First-principles data

r²SCAN+rVV10 run on (101) surface of α-cristobalite SiO2 with a single-silanol density of 4.9 nm⁻², O atom (in C3H9O5Si; bonded to O and C) of the adsorbed product of the step O-SiMe(OMe)2* + O3 → O-Si(OMe)2(OOOMe)* (earlier: SiMe(OMe)3 binds at O-H and loses OMe as MeOH), surface coverage 0.61 nm⁻² (remark: the product may have lower forms) finished: length of the O–O bond = 1.38 Å, r(O-C) = 1.43 Å, z − z(top heavy atom of the adsorbate-free surface) = 2.5 Å